DFT results

formula, symmetry, case, functional, remark, work function [eV]
BeAg2SnSe4(100) surface, No. 82, d_slab = 14.7 Å, GGA-PBEsol, "doubtful: the k-mesh, or the interpolation on it, may be too coarse", 5.27
Pd2SnP, Pnma, "(100) surface, 13.8 Å film", HSE, -, 4.36